{"formula": "bare (111)-oriented palladium surface", "case": "C atom (in C2H6N; bonded to 3 H and N; one of 2 alike) of the adsorbed product of the step Ti(NMe2)4 → Ti(NMe2)3* + NMe2*, coverage 0.95 per nm²", "xc": "r²SCAN ΔSCF on r²SCAN+rVV10 geometries", "remark": "its lab check passed, but had no case like this; the product may have lower forms", "C 1s BE (vs. EF, one-point calibration to experiment) [eV]": 285.00}
{"formula": "beta-Ga2O3", "case": "K incorporated on the Ga sublattice (K_{Ga}), on the Ga site with 4 O neighbours at a mean 1.84 Å, net spin 4 μB at charge +2 and 3 μB at charge +1, in a metastable form at charge +1", "xc": "HSE06", "remark": "the same atoms are lower as another defect; the spin is unsure; the host also self-traps holes; from an extrapolated curve; such barriers missed their lab check, and real ones can be far lower", "Marcus barrier for hole capture in charge state +1 [eV]": 0.14}
{"formula": "Mo-N scission by HF at an oxidized Mo nitride surface (aqueous, cluster model MoO2(OH)-NHMoO2OH)", "case": "3 further explicit waters, etchant at 1 mol/L, a path on which the metal first binds the new group", "xc": "B3LYP-D4/C-PCM", "remark": "this method missed its lab check; the metal has fewer neighbors than in many solids, so may react far more easily than its film; the metal may hold too few waters; ωB97M-V's barriers on metals are below measured ones; forms with a further bridge, which can be much lower, were left out", "Gibbs free energy increase at 25 °C between the two points that define the ωB97M-V barrier [kJ mol⁻¹]": 16.3}
{"formula": "untwisted (0°) GaSe bilayer with AbbA BccB interlayer registry", "case": "under a vertical pressure of 1 GPa, sites lettered from the bottom, anions in capitals", "xc": "rev-vdW-DF2", "remark": "not checked against measurements", "electrostatic potential difference (vacuum above minus vacuum below) [mV]": -33.7, "ω_shear (rigid layers) [cm^-1]": 16.7, "interlayer breathing frequency ωLB in the rigid-layer model [cm^-1]": 31.2, "average electrostatic potential at the top-layer atoms relative to the bottom-layer atoms [mV]": -34.6}
{"formula": "the reaction SiH4* → SiH3* + H* on Si-terminated tetragonal MoSi2(112) precovered with 16.9 F per nm²", "case": "1.24 nm² cell", "xc": "harmonic transition-state theory on r²SCAN+rVV10//rev-vdW-DF2", "remark": "the same calculation in rev-vdW-DF2 missed its lab check on clean surfaces' barriers; the layer has a lower arrangement that the search missed; the surface itself rearranges; the layer rearranges into a higher form than its reference, and a lower one may exist; may include a further rebuilding of the surface", "log10 γ (reaction probability per gas-phase collision with the surface, no blocking by the layer, 300 °C)": -14.9}
{"formula": "homogeneous gas reaction in which PtCl2(CO)2 oxidatively adds Cl2 to afford PtCl4(CO)2", "xc": "transition-state theory with Eckart tunneling on PBE0-D3(BJ)//ωB97X-D3(BJ)", "remark": "the same calculation in ωB97M-V missed its lab check on rates; spin-contaminated; may be far slower at low pressure", "log10 of the high-pressure-limit rate constant (cm³ molecule⁻¹ s⁻¹) at 100 °C": -41.4, "log10 of the high-pressure-limit rate constant (cm³ molecule⁻¹ s⁻¹) at 200 °C": -35.5, "log10 of the high-pressure-limit rate constant (cm³ molecule⁻¹ s⁻¹) at 300 °C": -31.7, "log10 of the high-pressure-limit rate constant (cm³ molecule⁻¹ s⁻¹) at 400 °C": -28.9}
{"formula": "Si diffusion along the Σ17 (530)[001] symmetric tilt grain boundary in bcc Mo", "xc": "PBEsol", "remark": "the same calculation in r2SCAN missed its lab check", "ΔE for moving the solute from its most stable bulk Mo site to the segregation site (negative = downhill) [eV]": -0.52}
{"formula": "interstitial H near the interface of amorphous Al2O3 on ZnO(11-20)", "case": "0.8 Å into the ZnO from interface 1, bonded to 1 O at charge +1, bonded to 2 Zn at charge -1", "xc": "TASK", "remark": "one site in one model; not converged with the cell's size; its depth differs with its charge; the same calculation in HSE06 missed its lab check", "U_eff = E(q+1) + E(q−1) − 2E(q) at q = 0 [eV]": -4.12}
{"formula": "hydrogen-passivated Ge(100)-2×1 surface with a single H on every dimer atom", "case": "Al atom (in C4H10AlO; bonded to O and C, and to Ge of the surface) of the adsorbed product of the step Ge-H* + AlMe2(OiPr) → Ge-AlMe(OiPr)* + CH4, coverage 0.78 per nm²", "xc": "PBEsol ΔSCF on r²SCAN+rVV10 geometries", "remark": "its lab check passed, but had no case like this; its calibration, in a metal, may not carry over; the product may have lower forms", "Al 2p3/2 BE (vs. E_vac of the adsorbate-free surface, one-point calibration to experiment) [eV]": 78.04}
{"formula": "bare bixbyite Sc2O3(111)", "case": "reaction Sc* + Hacac(g) → Sc(acac)* + H* (on O) at a top Sc atom (originally bonded to 5 O), 1.67 nm² cell", "xc": "rev-vdW-DF2//r²SCAN+rVV10", "remark": "not checked against measurements; a state may be metastable", "reaction energy ΔE for taking up the ligand [eV]": -2.20}
{"formula": "HfSiO4", "sg": "I41/amd", "case": "interstitial Ta", "xc": "DD-RSH-CAM", "remark": "a lower state may be missing; this method missed its lab check on levels", "no-phonon line energy for hole trapping by the defect in charge state +2 [eV]": 4.89, "structural relaxation energy after a defect of charge +2 captures a hole [eV]": 1.02, "mean phonon energy ħω for hole capture at q = +2 [meV]": 78, "lower bound on the electron–phonon coupling strength (Huang–Rhys S) for hole capture at defect charge +2": 13.1, "classical NMP hole-capture barrier (initial charge state +2) [eV]": 3.65, "PL band maximum ħω_max for radiative capture of a VBM hole in charge state +2 [eV]": 3.87}
{"formula": "amorphous ternary oxide containing indium and gallium in a mole ratio of 1 to 2", "case": "O atom (bonded to 4 In; 3.81 Å from the defect) at interstitial H (charge -1; as a hydroxyl; nearest metals Ga at 2.3 Å, In at 2.5 Å, In at 2.5 Å, In at 2.8 Å and Ga at 3.1 Å)", "xc": "HSE06 on r²SCAN geometries", "remark": "such values missed their lab check; a learned potential made the glass; metals trap two of the electrons, and in HSE06 such forms are almost never as stable as charge +1; includes a lasting rearrangement of the glass", "¹⁷O quadrupole coupling C_Q (eQV_zz/h) [MHz]": -2.95}